Simulation summary

We ran r2SCAN on SrTiPd2Sb2 (101) in No. 122 and found that its surface formation energy is 0.83 J/m^2.
When InNb2O6 (110) in No. 136 is calculated with r2SCAN, the surface formation energy is 0.41 J/m^2.
When SrAg2Sn2 (101) in No. 139 is calculated with r2SCAN, the surface formation energy is 0.72 J/m^2.
When Na4InGa3Bi2Sb14 (103) in No. 6 is calculated with r2SCAN+rVV10 (remark: may be polar), the surface formation energy is 0.55 J/m^2.
When TlCuZrS3 (010) in No. 63 is calculated with r2SCAN, the surface formation energy is 0.19 J/m^2.
We ran r2SCAN on ErPd5As (113) in No. 123 and found that its surface formation energy is 1.42 J/m^2.
We ran r2SCAN on Heusler Ru2MnGe (331) and found that its surface formation energy is 2.45 J/m^2.
We ran r2SCAN on the (11-23) surface of Al7Si2P7 in R3m and found that its surface formation energy is 1.17 J/m^2.
When TlNbI3Br2Cl (10-1) in No. 1 is calculated with r2SCAN+rVV10, the surface formation energy is 0.17 J/m^2.
We ran r2SCAN+rVV10 on the (100) surface of LiScAl2 in P4/mmm and found that its surface formation energy is 1.27 J/m^2.
We ran r2SCAN on ReMnB4 (001) in No. 59 and found that its surface formation energy is 2.77 J/m^2.
When Rb4Pd2PoSe2S (201) in No. 51 is calculated with r2SCAN+rVV10, the surface formation energy is 0.35 J/m^2.
When scandium disilicate (102) in No. 96 is calculated with r2SCAN+rVV10 (remark: perhaps lowered by a distortion), the surface formation energy is 1.64 J/m^2.
We ran r2SCAN on the (210) surface of ullmannite-type IrSbSe in P213 and found that its surface formation energy is 1.43 J/m^2.
We ran r2SCAN+rVV10 on Na2Sn2S3 (001) in No. 8 (remark: may be polar) and found that its surface formation energy is 0.32 J/m^2.
When the (001) surface of TaMoN in P4/nmm is calculated with r2SCAN, the surface formation energy is 1.43 J/m^2.
When the (312) surface of CaMn4O5 in I-4 is calculated with r2SCAN+U, the surface formation energy is 1.07 J/m^2.
When (ClO2)PF6 (021) in No. 15 is calculated with r2SCAN+rVV10 (remark: perhaps lowered by a distortion), the surface formation energy is 0.26 J/m^2.
When the (010) surface of SiPF7 in P1 is calculated with r2SCAN+rVV10, the surface formation energy is 0.09 J/m^2.
We ran r2SCAN on Sr3PbO4 (010) in No. 42 and found that its surface formation energy is 0.51 J/m^2.
We ran r2SCAN+U on calcium metaniobate (0001) in No. 147 and found that its surface formation energy is 0.79 J/m^2.
We ran r2SCAN on the (13-1) surface of Mn3Al4Ge2 in C2 and found that its surface formation energy is 1.07 J/m^2.
When Na2CaCrRe2B6P12 (001) in No. 8 (spin polarization neglected) is calculated with r2SCAN, the surface formation energy is 0.89 J/m^2.
We ran r2SCAN+rVV10 on CsI2Cl5 (01-2) in No. 2 and found that its surface formation energy is 0.19 J/m^2.
When AlSiS (0001) in No. 166 is calculated with r2SCAN+D4, the surface formation energy is 0.11 J/m^2.
We ran r2SCAN on lutetium borate (010) in No. 15 and found that its surface formation energy is 0.83 J/m^2.
When Ti4Ag9C3 (0001) in No. 164 is calculated with r2SCAN, the surface formation energy is 0.87 J/m^2.
We ran r2SCAN+rVV10 on Se9S (11-22) in No. 152 and found that its surface formation energy is 0.24 J/m^2.
We ran r2SCAN on the (01-12) surface of Li5BaYHgSb4 in P3m1 and found that its surface formation energy is 0.48 J/m^2.
When LiScGe (20-21) in No. 189 is calculated with r2SCAN, the surface formation energy is 1.24 J/m^2.
We ran r2SCAN on MgTi2N3 (10-1) in No. 12 and found that its surface formation energy is 1.31 J/m^2.
We ran r2SCAN on Ca3LaTi4N8 (021) in No. 35 and found that its surface formation energy is 1.32 J/m^2.